[optB88-vdW//rev-vdW-DF2] surface reaction WO(OH)Cl2_ads → WOCl2_ads + OH_ads over W(110) (remark: this method puts whole depositions too far uphill): surface reaction energy ΔE, each adsorbate in its own cell = -0.07 eV
[rev-vdW-DF2] reaction Ir(acac)3* → Ir(CH3C(O)CHC(CH2)O)(acac)2* + H* on Al/Ir-terminated IrAl(110), acac: acetylacetonate (remark: this method puts whole depositions too far uphill): surface reaction energy ΔE, each adsorbate in its own cell = -1.72 eV
[r2SCAN+rVV10//rev-vdW-DF2] surface reaction CHCNH_ads → CNH_ads + CH_ads over Rh(111) (remark: not checked against measurements; the slab's lower magnetic state isn't used): surface reaction energy ΔE, each adsorbate in its own cell = -0.57 eV
[optB88-vdW//rev-vdW-DF2] surface reaction CH3N(CH)NH2_ads → CH3NCH_ads + NH2_ads over Ru(0001) (remark: not checked against measurements): surface reaction energy ΔE, each adsorbate in its own cell = -1.67 eV
[RPBE//rev-vdW-DF2] BBr* + H* → HBr* + B* on Mo(321) (remark: not checked against measurements): surface reaction energy ΔE, each adsorbate in its own cell = 1.72 eV
[r2SCAN+rVV10] NH2/NH-terminated amorphous Si3N4 (4.3 NH2/nm², 4.3 NH/nm²), reaction [C2H3O2]* + Hf(NO3)4 → NO3* + [C2H3O2]Hf(NO3)3 at a full inhibitor layer of acetic acid (bound by AcOH + NH2* → C2H3O2* + NH3; 4.3 per nm²), 1.16 nm² of surface per supercell (remark: not checked against measurements; its edge-sharing tetrahedra may be unusually reactive; one patch of a glass that a learned potential made; the slab has a lower form): reaction energy between isolated reactants and isolated products = 0.93 eV
[rev-vdW-DF2//r2SCAN+rVV10] bare (100) face of TiN, reaction Hf(OiPr)4 → C12H27HfO4* + H* (by C-H scission, with the H going to the surface's N; Hf(OiPr)4 = tetraisopropoxohafnium), 1.78 nm² of surface per supercell (remark: not checked against measurements): E(adsorbed products) − E(separated reactants) = -2.25 eV
[optB88-vdW//r2SCAN+rVV10] amorphous SiO2 with 4.1 OH/nm², reaction O-H* + SiMe2(NMe2)2 → O-SiMe2(NMe2)* + HNMe2 (SiMe2(NMe2)2 = bis(dimethylamino)dimethylsilane), 1.45 nm² of surface per supercell (remark: not checked against measurements; one patch of a glass that a learned potential made; the slab has a lower form): E(adsorbed products) − E(separated reactants) = -1.88 eV, reaction energy between isolated reactants and isolated products = -1.33 eV, desorption energy E_des of the gas-phase product = 0.54 eV